First-principles data

Cu1 La2 O16 Rb1 W4 (space group P1) / hybrid DFT (HSE06) / calculated lowest direct bandgap: 3.29 eV / calculated E_gap with SO coupling: 3.15 eV / ρ_calc: 6.76 g/cm3 / E_compound − E_competing phases: 35 meV atom⁻¹
MgZn4O5 (space group P3m1) / r2SCAN+rVV10 / net spin moment: 0.00 μ_B/atom
Sc4Pd3Cu (space group P4/mmm) / DFT (r2SCAN) / volume: 17.6 Å^3/atom
kanonaite (MnAlSiO₅) / r2SCANh / formation energy: -2.86 eV/atom
2H-niobium diselenide (space group P6₃/mmc) / rev-vdW-DF2 / net spin moment: 0.00 μ_B/atom
lithium triniobate (space group P2₁/c) / DFT (r2SCAN) / ρ_calc: 4.99 g/cm3 / E_compound − E_competing phases: -14 meV atom⁻¹ / cohesive energy of the solid: 6.50 eV/atom
Ca3 Ga2 Pt2(110) slab (space group Pbcm) / DFT (r2SCAN) / surface formation energy: 0.94 J/m²
Ba2 Cl1 In1 O3 (space group P4/nmm) / the study of doping limits (r2SCAN, against HSE06's band edges) / n-type doping limit below the conduction band minimum: 0.32 eV / Fermi-level limit for hole doping, measured upward from the top of the valence band: 0.56 eV
Sc2GeO5 (space group C2/c) / DD-r2SCANH with spin-orbit coupling / offset of the lowest direct gap above the band gap computed with DD-r²SCANH: 0.01 eV
AuSiP (space group R3m) / DFT (r2SCAN) / shear modulus G: 43 GPa / elastic modulus (E): 110 GPa
Al1 Fe1 Mn1(103) slab (space group P4/nmm) / DFT (r2SCAN) / surface formation energy: 1.79 J/m²
Ag9 Ge2 N1 O11(111̄) slab (space group P1) / DFT (r2SCAN) (remark: may be polar) / surface formation energy: 0.42 J/m²
Ho1 Pr2 Si2(301) slab (space group P4/mbm) / DFT (r2SCAN) / WF: 3.10 eV
Sc1 Zr3 (space group P6₃/mmc) / DFT (r2SCAN) / formation energy: -0.01 eV/atom
wurtz-stannite Ag₂CdSiS₄ / the study of doping limits (r2SCAN+rVV10, against HSE06's band edges) / n-type doping limit below the conduction band minimum: 0.99 eV / Fermi-level limit for hole doping, measured upward from the top of the valence band: 0.17 eV / lower of the n-type and p-type doping limits: 0.17 eV
O3-NaTiO₂ / DFT (r2SCAN) / equilibrium crystal shape (ECS) elongation: 1 / flatness of the Wulff construction: 1.09 / Wulff-shape surface energy Σγ_hkl A_hkl/ΣA_hkl: 0.83 J/m² / formation energy at a particle size of 5 nm: -2.624 eV/atom / ECS sphericity: 0.84
monocalcium aluminate (space group P2₁) / hybrid DFT (HSE06) / calculated lowest direct bandgap: 6.17 eV
O5 Sn2 Zn1 (space group Cmcm) / the study of doping limits (r2SCAN, against HSE06's band edges) / n-type doping limit below the conduction band minimum: -0.81 eV / Fermi-level limit for hole doping, measured upward from the top of the valence band: 1.46 eV
Ge2 Sc5(113̄) slab (space group C2/c) / DFT (r2SCAN) / WF: 3.47 eV
LiAcBi (space group P-6m2) / r2SCAN+rVV10 / volume: 29.7 Å^3/atom
ordered Mg₀.₅Cd₀.₅Te (space group R3m) / DFT (r2SCAN) / formation energy: -0.81 eV/atom
paramontroseite VO2 (space group Pnma) / hybrid DFT (HSE06) / calculated lowest direct bandgap: 2.63 eV / ρ_calc: 4.30 g/cm3 / E_compound − E_competing phases: 48 meV atom⁻¹ [experimental value: density 4 g/cm³ (paramontroseite, orthorhombic)]
Al2 Ba1 Ca2 Si2(112) slab (space group Immm) / DFT (r2SCAN) / surface formation energy: 0.78 J/m²
Rh3Zn2Sb (space group P-3m1) / DFT (r2SCAN) / ρ_calc: 10.71 g/cm3 / E_compound − E_competing phases: 32 meV atom⁻¹ / cohesive energy of the solid: 4.11 eV/atom / density of states at the Fermi energy: 0.45 per eV per atom